Computed values

Ca$_2$LaCu (space group P4mm, tetragonal), neutral Cu on the La site, 32 atoms per supercell, pure elements as reference by optPBE-vdW (remark: doubtful: it includes the strain energy of another functional's geometry) → formation energy E$_f$ 0.6 eV
magnesium sulfate (MgSO$_4$) (space group I4$_1$/amd, tetragonal), (110) surface plane, 11.6 Å thin film by HSE06 → average nearest-neighbour interatomic distance 1.585 angstrom, geometric slab thickness excluding atomic radii 11.11 angstrom, shortest nearest-neighbor distance 1.464 angstrom
Ta$_4$SiC$_2$ (space group Cmcm, orthorhombic) by r2SCAN → DOS within ~0.4 eV of E$_F$ 0.344 states/eV per atom
ZrNi$_2$Si$_2$ (space group P4/nmm, tetragonal) by PET-OMat-S (machine-learned potential) → shear modulus (VRH average) 59.98 GPa, VRH Young's modulus 160.8 GPa, elastic stiffness c11 237.2 GPa, elastic stiffness c12 103.0 GPa, elastic stiffness c13 155.9 GPa, elastic stiffness c33 207.3 GPa
chalcopyrite cadmium germanium phosphide (space group I$\bar{4}$2d, tetragonal), Pb-for-Ge substitution, substitution level 1/8 by LDA (remark: doubtful: it includes the strain energy of another functional's geometry) → energy of substitution 1.0 eV
Cu$_2$Al$_3$ (space group P$\bar{3}$m1, trigonal), Ta-for-Al substitution (6-fold site), substitution level 1/27 by r2SCAN → unit-cell parameter a 4.121 angstrom, unit cell dimension c 5.005 angstrom, average bond length at the dopant site (6 nearest neighbors) 2.597 angstrom, relative change in volume per atom 1.144 %
CdZn$_5$Se$_4$TeS (space group P3, trigonal) by r2SCAN → shear modulus (VRH average) 26.84 GPa, VRH Young's modulus 70.33 GPa, highest zone-center phonon frequency of the computed cell 292.8 cm⁻¹, Poisson's ratio (Voigt–Reuss–Hill average) 0.310, polycrystalline longitudinal elastic wave velocity v$_l$ 4.288 km s⁻¹, transverse acoustic velocity v$_T$ in polycrystalline form 2.248 km s⁻¹
Cd$_3$ZnS$_2$Te$_2$ (space group Pm, monoclinic), I-for-S substitution (next to 4 Cd), substitution level 1/8 by PBEsol → energy of substitution 1.1 eV
Mg$_3$Y$_3$Hg$_3$Tl$_2$In (space group Imm2, orthorhombic) by r2SCAN → formation energy from the elements -0.4 eV/atom
AmCl3 (space group P63/m), neutral Am vacancy, 24-atom cell, Cl-rich by r2SCAN (remark: doubtful: it includes the strain energy of another functional's geometry) → formation energy E$_f$ 0.6 eV
Ag2Te2Se (space group P-1), Mn substituting for Ag (next to 3 Ag and 5 Te), 1 in 12 by HSE06 (remark: doubtful: the moment doesn't fit the electron count, so bands are partly filled on this k-mesh) → theoretical widest gap in the density of states around E$_F$ 0.367 eV, theoretical ε(lowest unoccupied) − ε(highest occupied) 0.000 eV, net spin magnetic moment per cell 4.244 μB, largest on-site spin moment 4.448 μB
K$_2$CuPbN$_6$O$_{12}$ (space group Fmmm, orthorhombic), neutral K vacancy, 44 atoms per supercell by HSE06 (remark: doubtful: the run may have ended in a false, metastable or unconverged electronic or spin state) → DOS within ~0.4 eV of E$_F$ 0.059 states/eV per atom, spin polarization ratio near the Fermi energy -95.70 %, largest on-site spin moment 0.709 μB